{"compound": "the Ni adatom on Al-terminated D513 Ni2Al3(10-10)", "system": "ideal cut, lowest-energy termination", "method": "r²SCAN + transition-state theory with r²SCAN vibrations", "remark": "this method missed its lab check on pure metals' adatoms; a lower form of the defect may exist; uses lower magnetic states in which it wasn't relaxed", "log10 of the defect's own diffusion coefficient in cm²/s at 300 °C (along [010])": -11.8, "log10 of the surface mass-transport diffusivity δD in cm³/s at 100 °C (along [010], stoichiometric crystal)": -39.9, "log10 of the surface mass-transport diffusivity δD in cm³/s at 300 °C (along [010], stoichiometric crystal)": -29.0, "log10 of the surface mass-transport diffusivity δD in cm³/s at 400 °C (along [010], stoichiometric crystal)": -26.0}